First-principles data

Task: estimate the HISS+SOC result for Cs₂AgRhCl₆ [Fm3̄m, No. 225] (on the lattice of Cs2KRhCl6).
Answer: calculated lowest direct bandgap 3.149 eV

Task: estimate the HSE06+D3(BJ) result for Zr₃S₃Se₂Te [Cm, No. 8] (+0.75% biaxial strain in the (001) plane).
Answer: calculated lowest direct bandgap 0.856 eV

Q: What does PBEsol give for AuCuGa2O4 [P-6m2] (at 4 GPa)?
A: The calculated lowest direct bandgap is 1.494 eV.

Q: What does HSE06 give for Mg₆ZnO₇ [R3̄m, No. 166] (at 4 GPa)?
A: The calculated lowest direct bandgap is 5.582 eV.

Q: What does vdW-DF2 give for tin diselenide [I4̄2d, No. 122] (-4.5% uniaxial strain along [110], other dimensions held) (remark: doubtful: it relaxed to a cell whose proportions differ from the given one's by over 8%)?
A: The calculated lowest direct bandgap is 0.544 eV.
In experiments on unstrained SnSe2 (CdI2 type (C6), P-3m1), the smallest direct gap is 1.62 eV (direct transition, optical absorption).

Task: estimate the HSE06 result for Ag₂ScF₅ [Immm, No. 71] (on the lattice of Ag2AlF5).
Answer: calculated lowest direct bandgap 3.385 eV

Q: What does GW (G0W0 from PBEsol) give for ordered SnPbSTe₀.₅Se₀.₅ [Pm, No. 6] (+1.2% uniaxial strain along [100])?
A: The calculated lowest direct bandgap is 1.287 eV.

Q: What does r2SCAN+rVV10 give for Mg₃Ga₂O₆ [R3m, No. 160] (-2.4% biaxial strain in the (0001) plane, other dimensions held)?
A: The calculated lowest direct bandgap is 3.709 eV.

Q: What does WC give for Mg3ZnO4 [P-43m] (at 8 GPa)?
A: The calculated lowest direct bandgap is 2.923 eV.

Q: What does r²SCAN give for Mg₂Cd₅STe₆ [R3m, No. 160] (+2.4% biaxial strain in the (0001) plane, other dimensions held)?
A: The calculated lowest direct bandgap is 0.885 eV.

Task: estimate the revPBE0 result for BeAg₂SiTe₄ [I4̄, No. 82].
Answer: calculated lowest direct bandgap 2.510 eV

Q: What does RS-DDH give for ScPb₂TaO₆ [Amm2, No. 38]?
A: The calculated lowest direct bandgap is 4.201 eV.